Simulation summary

When neutral Fe on the Pb site in Sr2FePbO6 (space group P21/c) (supercell of 40 atoms) is calculated with HISS (remark: not the ground state), the cell spin magnetic moment is 20 Bohr magnetons and the max. atomic spin moment ms is 3.938 Bohr magnetons.